DFT results

r2SCAN meta-GGA predicts that the (001) surface of VMo2 in C2/m (17.4 Å film) has a work function of 4.60 eV.
vdW-DF-cx gives a two-dimensional crystal of aluminium monotelluride in #12 (2-layer) an ionisation energy of 4.91 eV.